DFT results

formula, space group, method, remark, computed Eg [eV]
Sc₄W₂Sn₃C₃, "C2/c, monoclinic", HSE, -, 0.00
Mn₂Si, "P6₃/mmc, hexagonal", r²SCAN, -, 0.00
KPr(SeO₄)₂, "P2₁/c, monoclinic", HSE, 4f levels left out, 5.88
TlAc₂OsO₈, "P1̄, triclinic", HSE, -, 1.42
Ca₂AgGe₂Si, "Fmmm, orthorhombic", r²SCAN, -, 0.00
MnPaPu₂O₈, "P1̄, triclinic", r²SCAN, -, 1.02
K₃Bi₂InS₆, "C2/m, monoclinic", HSE, -, 2.48
Ra2GdMoO6, I4/mmm, HSE, -, 1.16
La₃PTe₂, "C2/m, monoclinic", HSE, -, 0.00
C6H18Mn2O16, P-1, HSE, -, 4.93
Ca2H2Te, I4/mmm, HSE, -, 1.85
Ba₂(BO₃)Br, "P3̄m1, trigonal", HSE, -, 4.89
CaMgSe₂, "R3m, rhombohedral", HSE, -, 3.06
SrPtAgAl5, Imm2, r²SCAN, -, 0.00
Hf₂Rh₃Al₉, "C2/c, monoclinic", r²SCAN, -, 0.00
La₂AsN, "P4/nmm, tetragonal", HSE, -, 0.31
RbCuH₂F₈, "C2/m, monoclinic", HSE, -, 2.64
ScSiTe3, P-31m, HSE, -, 1.24
Cs₂LiInSb₂, "Ibam, orthorhombic", HSE, -, 1.03
C₁₀H₁₂Br₁₀S₈, "P1̄, triclinic", HSE, -, 2.04
NiGaCrO4, Imma, HSE, -, 3.93
Ba₂PmPaAs₄, "P2/m, monoclinic", HSE, 4f levels left out, 0.39
B1 KH, -, GW (G₀W₀@r²SCAN), -, 6.30
Cs₆RuF₁₂, "R3̄, rhombohedral", HSE, -, 0.00